Computed values

When Rb2NiCl5 (space group I4mm) is calculated with r²SCANh, the theoretical largest E<sub>g</sub> near the Fermi energy is 1.418 eV, the theoretical gap between the highest occupied and lowest unoccupied levels is 1.418 eV and the maximum local spin moment is 0.964 Bohr magnetons.

We ran DFT (PBEsol) on a rhenium atom occupying a gallium lattice site (ReGa) (site 2 of 2) in CaGa<sub>4</sub>O<sub>7</sub> (space group C2/c) (1/8 substitution) and found that its substitution energy E<sub>sub</sub> is 4.96 eV.

When SrPdIn<sub>2</sub>Ga<sub>2</sub> (space group Cmc2<sub>1</sub>) is calculated with HSE12s, the theoretical band gap is 0.00 eV.

We ran DFT-LDA on CaB<sub>2</sub>C<sub>2</sub>(100) surface (space group I4/mcm) (t<sub>film</sub> = 10.7 Å) and found that its electron affinity (EA) is 4.19 eV.